Calculations on Li5Mg2N3 in R-3m, rhombohedral with r2SCAN meta-GGA yield a ν_NQR(⁷Li) of 0.377 MHz and a CQ(⁷Li) of 0.753 MHz.